DFT results

crystal & system & method & remark & vertical photoionization energy for hole emission from charge state +2 [eV] \\
\hline
baddeleyite-type hafnia & interstitial O, spin state with total moment 0 μB for defect charge +2 and 1 μB for defect charge +1 & HISS & a lower electronic state was found; the host also self-traps holes; such values missed their lab check & 5.99 \\